{"compound": "GaGeSiO6", "space_group": "P2", "system": "-0.75% biaxial strain in the (010) plane", "method": "DFT-LDA", "largest Si–ligand distance in the first coordination shell [angstrom]": 1.612, "lattice strain Δd/d0 of the (010) planes [%]": 1.073}
{"compound": "Hg2Zn2S3Se", "space_group": "Pm", "method": "Stillinger-Weber (force field)", "remark": "without LO-TO splitting", "highest optical phonon frequency at Γ [cm^-1]": 434}